compound, space group, system, theory, remark, result
ordered Hf₀.₅Zr₀.₅O₂, Pc, "complex formed by substitutional tungsten on the hafnium site and substitutional lanthanum on the hafnium site, polar o-phase, (001) planes stacked Hf/Zr/Hf/Zr, q = +1", r²SCAN, such values missed their lab check, initial-state O 1s binding-energy shift from the perfect crystal (one atom 4.1 Å from the defect's centre) -0.02 eV; initial-state O 1s binding-energy shift from the perfect crystal (one atom 5.2 Å from the defect's centre) 0.23 eV
monoclinic HfO2, P21/c, "Ta on Hf's site next to Zr on Hf's site, charge +1", r²SCAN, such values missed their lab check, "initial-state O 1s binding-energy shift from the perfect crystal (one atom 0.9 Å from the defect's centre) 0.52 eV; initial-state O 1s binding-energy shift from the perfect crystal (one atom 2.2 Å from the defect's centre, the lower in value of 2 sorts there) 0.21 eV; initial-state O 1s binding-energy shift from the perfect crystal (one atom 2.2 Å from the defect's centre, the higher in value of 2 sorts there) 0.63 eV; initial-state O 1s binding-energy shift from the perfect crystal (one atom 2.4 Å from the defect's centre) 0.21 eV; initial-state O 1s binding-energy shift from the perfect crystal (one atom 2.7 Å from the defect's centre) 0.20 eV; initial-state O 1s binding-energy shift from the perfect crystal (one atom 2.8 Å from the defect's centre) 0.29 eV"